Simulation summary

crystal  case  theory  remark  result
Si(100)-(2×1), with one H on each dimer atom  band of the symmetric C-H stretch of CH2 bonded to two C (mixed with the symmetric C-H stretch of CH2 bonded to C and Si; one mode per cell) at the reacting site after the step Si-H* + Si(nPr)(OMe)3 → Si-Si(nPr)(OMe)2* + MeOH, 1.2 nm² cell  DFT (PBEsol)  not checked against measurements; the product may have lower forms  per-cell infrared absorption intensity for light polarized normal to the surface 12 km/mol
α-cristobalite SiO2(101) with 4.9 single silanols per nm²  band of the bend of SH bonded to Hf (mixed with the torsion of OH bonded to Si; one mode per cell) at the reacting site after the step O-HfCl3* + H2S → O-HfCl2(SH)* + HCl (earlier: HfCl4 binds at O-H and loses Cl as HCl), 1.6 nm² cell  DFT (PBEsol)  not checked against measurements; the product may have lower forms; rough, from few k-points  per-cell infrared absorption intensity summed over x and y in the surface plane 31 km/mol
(0001)-oriented β-Si₃N₄ with 6.0 NH₂ and 6.0 NH surface species per nm²  band of the bend of CH bonded to two C and Hf (mixed with the C-C stretch of CH bonded to two C and Hf; the 3rd highest in wavenumber of 5 such; 2 modes per cell) at the reacting site after the step N-H* + HfCp(NMe2)3 → N-Hf(C5H5)(NMe2)2* + HNMe2, lateral cell size 1.5 nm²  DFT (PBEsol)  not checked against measurements; the product may have lower forms; rough, from few k-points  per-cell infrared absorption intensity summed over x and y in the surface plane 43 km/mol